compound; space group; system; theory; result
TiV3O8; C2/m; -; DFT (LDA); "density of states within about 0.4 eV of the Fermi level 0.566 states/eV per atom; spin polarisation near the Fermi level 56.50 %; largest spin moment on one atom 0.872 μB"
HfZr2Ti3N6; Cm; +1.5% equibiaxial strain in (001); optB88-vdW; density of states within about 0.4 eV of the Fermi level 0.396 states/eV per atom
Mo3ReS7Te; Cm; -; revTPSS; density of states within about 0.4 eV of the Fermi level 0.228 states/eV per atom
Ta2NS; Amm2; -2.4% strain applied along the [010] axis; DFT (PBEsol); "density of states within about 0.4 eV of the Fermi level 0.420 states/eV per atom; energy relative to the unstrained cell 5.576 meV/atom; uniaxial stress, positive in tension -5.155 GPa"